Cu$_2$InGaO$_4$ (P$\bar{3}$m1, trigonal); SevenNet-0 (machine-learned potential) (remark: without LO-TO splitting); highest zone-center phonon: 719 cm⁻¹
La$_2$TaNbO$_8$ (C2, monoclinic), under biaxial strain of -2.25% in the (100) plane; TASK; theoretical band gap: 4.70 eV